Calculated properties

| crystal | symmetry | method | remark | result |
|---|---|---|---|---|
| hexagonal PrPtSb | P63mc | DFT-r2SCAN | metallic, and in good metals electrons carry most of the heat | Wiedemann–Franz estimate of κe at T = 300 K 13 W/mK; ratio of bulk modulus to shear modulus 2.46; longitudinal sound velocity 3.81 km/s; transverse speed of sound 1.95 km/s; Debye sound velocity vD 2.19 km/s; ΘD 223 K; lower limit of lattice thermal conductivity 0.50 W/mK |
| hexagonal BaPt5 | P6/mmm | DFT-r2SCAN | metallic, and in good metals electrons carry most of the heat | Wiedemann–Franz estimate of κe at T = 300 K 35 W/mK; ratio of bulk modulus to shear modulus 2.47; longitudinal sound velocity 3.99 km/s; transverse speed of sound 2.05 km/s; Debye sound velocity vD 2.29 km/s; ΘD 254 K; lower limit of lattice thermal conductivity 0.62 W/mK |
| rhombohedral ordered Zr0.5Ti0.5C | R-3m | DFT-r2SCAN | metallic, and in good metals electrons carry most of the heat | Wiedemann–Franz estimate of κe at T = 300 K 45 W/mK; ratio of bulk modulus to shear modulus 1.38; longitudinal sound velocity 9.03 km/s; transverse speed of sound 5.48 km/s; Debye sound velocity vD 6.05 km/s; ΘD 796 K; lower limit of lattice thermal conductivity 2.2 W/mK |
| tetragonal Ta4CoAs | I422 | DFT-r2SCAN | metallic, and in good metals electrons carry most of the heat | Wiedemann–Franz estimate of κe at T = 300 K 8.3 W/mK; ratio of bulk modulus to shear modulus 1.76; longitudinal sound velocity 5.17 km/s; transverse speed of sound 2.94 km/s; Debye sound velocity vD 3.27 km/s; ΘD 386 K; lower limit of lattice thermal conductivity 0.97 W/mK |
| L21 Cu2ZrAl | - | DFT-r2SCAN | metallic, and in good metals electrons carry most of the heat | Wiedemann–Franz estimate of κe at T = 300 K 44 W/mK; ratio of bulk modulus to shear modulus 2.55; longitudinal sound velocity 5.61 km/s; transverse speed of sound 2.85 km/s; Debye sound velocity vD 3.19 km/s; ΘD 386 K; lower limit of lattice thermal conductivity 1.0 W/mK |
| tetragonal SrAu2Si2 | I4/mmm | DFT-r2SCAN | metallic, and in good metals electrons carry most of the heat | Wiedemann–Franz estimate of κe at T = 300 K 44 W/mK; ratio of bulk modulus to shear modulus 3.98; longitudinal sound velocity 3.53 km/s; transverse speed of sound 1.53 km/s; Debye sound velocity vD 1.73 km/s; ΘD 188 K; lower limit of lattice thermal conductivity 0.49 W/mK |
| tetragonal hafnium silicon telluride (HfSiTe) | P4/nmm | r2SCAN+rVV10 | metallic, and in good metals electrons carry most of the heat | Wiedemann–Franz estimate of the electron thermal conductivity in r2SCAN at 300 K 45 W/mK; ratio of bulk modulus to shear modulus 1.25; longitudinal sound velocity 3.66 km/s; transverse speed of sound 2.28 km/s; Debye sound velocity vD 2.51 km/s; ΘD 266 K; lower limit of lattice thermal conductivity 0.58 W/mK |
| hexagonal dihafnium selenide (Hf2Se) | P63/mmc | DFT-r2SCAN | metallic, and in good metals electrons carry most of the heat | Wiedemann–Franz estimate of κe at T = 300 K 12 W/mK; ratio of bulk modulus to shear modulus 1.69; longitudinal sound velocity 4.39 km/s; transverse speed of sound 2.52 km/s; Debye sound velocity vD 2.80 km/s; ΘD 303 K; lower limit of lattice thermal conductivity 0.69 W/mK |
| Cu2Cd Laves phase | P63/mmc | DFT-r2SCAN | metallic, and in good metals electrons carry most of the heat | Wiedemann–Franz estimate of κe at T = 300 K 110 W/mK; ratio of bulk modulus to shear modulus 3.50; longitudinal sound velocity 4.18 km/s; transverse speed of sound 1.90 km/s; Debye sound velocity vD 2.14 km/s; ΘD 263 K; lower limit of lattice thermal conductivity 0.75 W/mK |
| Mg3Ir2Ag | P4/mmm | DFT-r2SCAN | metallic, and in good metals electrons carry most of the heat | Wiedemann–Franz estimate of κe at T = 300 K 120 W/mK; ratio of bulk modulus to shear modulus 1.90; longitudinal sound velocity 4.46 km/s; transverse speed of sound 2.48 km/s; Debye sound velocity vD 2.76 km/s; ΘD 328 K; lower limit of lattice thermal conductivity 0.84 W/mK |
| tetragonal BaZn2Ge2 | I4/mmm | DFT-r2SCAN | metallic, and in good metals electrons carry most of the heat | Wiedemann–Franz estimate of κe at T = 300 K 18 W/mK; ratio of bulk modulus to shear modulus 1.51; longitudinal sound velocity 4.19 km/s; transverse speed of sound 2.49 km/s; Debye sound velocity vD 2.75 km/s; ΘD 294 K; lower limit of lattice thermal conductivity 0.66 W/mK |
| tetragonal RhIr4Al5 | P4/mmm | DFT-r2SCAN | metallic, and in good metals electrons carry most of the heat | Wiedemann–Franz estimate of κe at T = 300 K 170 W/mK; ratio of bulk modulus to shear modulus 1.88; longitudinal sound velocity 5.78 km/s; transverse speed of sound 3.22 km/s; Debye sound velocity vD 3.59 km/s; ΘD 450 K; lower limit of lattice thermal conductivity 1.2 W/mK |
| RhIrZn4Si2 | P-6m2 | DFT-r2SCAN | metallic, and in good metals electrons carry most of the heat | Wiedemann–Franz estimate of κe at T = 300 K 56 W/mK; ratio of bulk modulus to shear modulus 2.30; longitudinal sound velocity 5.36 km/s; transverse speed of sound 2.81 km/s; Debye sound velocity vD 3.14 km/s; ΘD 383 K; lower limit of lattice thermal conductivity 1.0 W/mK |
| Sc3Ru2Ir | P4/mmm | DFT-r2SCAN | metallic, and in good metals electrons carry most of the heat | Wiedemann–Franz estimate of κe at T = 300 K 140 W/mK; ratio of bulk modulus to shear modulus 2.33; longitudinal sound velocity 5.31 km/s; transverse speed of sound 2.78 km/s; Debye sound velocity vD 3.11 km/s; ΘD 364 K; lower limit of lattice thermal conductivity 0.94 W/mK |
| tetragonal Sc2Si | P4/nmm | DFT-r2SCAN | metallic, and in good metals electrons carry most of the heat | Wiedemann–Franz estimate of κe at T = 300 K 12 W/mK; ratio of bulk modulus to shear modulus 1.43; longitudinal sound velocity 7.15 km/s; transverse speed of sound 4.30 km/s; Debye sound velocity vD 4.76 km/s; ΘD 519 K; lower limit of lattice thermal conductivity 1.2 W/mK |
| trigonal SrYAu2Ga2 | P-3m1 | DFT-r2SCAN | metallic, and in good metals electrons carry most of the heat | Wiedemann–Franz estimate of κe at T = 300 K 25 W/mK; ratio of bulk modulus to shear modulus 1.89; longitudinal sound velocity 3.69 km/s; transverse speed of sound 2.06 km/s; Debye sound velocity vD 2.29 km/s; ΘD 240 K; lower limit of lattice thermal conductivity 0.54 W/mK |
| tetragonal YSc2In3 | P4/mmm | DFT-r2SCAN | metallic, and in good metals electrons carry most of the heat | electronic contribution to the thermal conductivity (WF law, PBEsol, 300 K) 18 W/mK; ratio of bulk modulus to shear modulus 3.10; longitudinal sound velocity 3.98 km/s; transverse speed of sound 1.89 km/s; Debye sound velocity vD 2.13 km/s; ΘD 221 K; lower limit of lattice thermal conductivity 0.52 W/mK |
| MnP-type rhodium monoarsenide | - | DFT-r2SCAN | metallic, and in good metals electrons carry most of the heat | Wiedemann–Franz estimate of κe at T = 300 K 13 W/mK; ratio of bulk modulus to shear modulus 2.49; longitudinal sound velocity 5.28 km/s; transverse speed of sound 2.70 km/s; Debye sound velocity vD 3.02 km/s; ΘD 360 K; lower limit of lattice thermal conductivity 0.95 W/mK |
| tetragonal Sc3Zn2In | P4/mmm | DFT-r2SCAN | metallic, and in good metals electrons carry most of the heat | Wiedemann–Franz estimate of κe at T = 300 K 27 W/mK; ratio of bulk modulus to shear modulus 1.69; longitudinal sound velocity 5.15 km/s; transverse speed of sound 2.96 km/s; Debye sound velocity vD 3.29 km/s; ΘD 362 K; lower limit of lattice thermal conductivity 0.84 W/mK |
| ZrIn | P4/mmm | DFT-r2SCAN | metallic, and in good metals electrons carry most of the heat | Wiedemann–Franz estimate of κe at T = 300 K 49 W/mK; ratio of bulk modulus to shear modulus 1.83; longitudinal sound velocity 4.73 km/s; transverse speed of sound 2.66 km/s; Debye sound velocity vD 2.95 km/s; ΘD 314 K; lower limit of lattice thermal conductivity 0.71 W/mK |
| ScPt6Zn | P4/mmm | DFT-r2SCAN | metallic, and in good metals electrons carry most of the heat | Wiedemann–Franz estimate of κe at T = 300 K 40 W/mK; ratio of bulk modulus to shear modulus 2.52; longitudinal sound velocity 4.46 km/s; transverse speed of sound 2.27 km/s; Debye sound velocity vD 2.54 km/s; ΘD 305 K; lower limit of lattice thermal conductivity 0.81 W/mK |
| TiNb3C2P2 | P3m1 | DFT-r2SCAN | metallic, and in good metals electrons carry most of the heat | Wiedemann–Franz estimate of κe at T = 300 K 42 W/mK; ratio of bulk modulus to shear modulus 1.48; longitudinal sound velocity 8.16 km/s; transverse speed of sound 4.86 km/s; Debye sound velocity vD 5.38 km/s; ΘD 675 K; lower limit of lattice thermal conductivity 1.8 W/mK |
| cubic LiNi2Si | Fm-3m | DFT-r2SCAN | metallic, and in good metals electrons carry most of the heat | Wiedemann–Franz estimate of κe at T = 300 K 110 W/mK; ratio of bulk modulus to shear modulus 2.41; longitudinal sound velocity 6.49 km/s; transverse speed of sound 3.35 km/s; Debye sound velocity vD 3.75 km/s; ΘD 513 K; lower limit of lattice thermal conductivity 1.5 W/mK |
| orthorhombic FePt5 | Cmmm | DFT-r2SCAN | metallic, and in good metals electrons carry most of the heat | electronic contribution to the thermal conductivity (WF law, PBEsol, 300 K) 52 W/mK; ratio of bulk modulus to shear modulus 2.81; longitudinal sound velocity 4.42 km/s; transverse speed of sound 2.17 km/s; Debye sound velocity vD 2.44 km/s; ΘD 295 K; lower limit of lattice thermal conductivity 0.80 W/mK |